Simulation summary

We ran PBEsol-1/2 on Cs₃Cd₂F₇ (I4/mmm) and found that its E_g^dir − E_g (PBEsol-1/2) is 0.45 eV. We ran PBEsol-1/2 on Mg₂InSbN₄ (Pmn2₁) and found that its E_g^dir − E_g (PBEsol-1/2) is 0.00 eV.